Calculated properties

Within EV93, the (110) face of Al2GeS [I-42d] (t_film = 9.9 Å) is found to have an electron affinity of 4.10 eV. The (110) face of Bi3NaO4Br2 [Amm2] (t_film = 3.9 Å) was studied in N12, where its electron affinity equals 2.78 eV. The (001) face of ordered LiTe0.5S1.5 [P21/c] (t_film = 7.7 Å) was studied in SG4, where its electron affinity equals 4.24 eV. The (100) face of ordered Ba0.5Ca0.5Te2 [P4/nbm] (t_film = 13.8 Å) was studied in PBEsol, where its electron affinity equals 3.64 eV.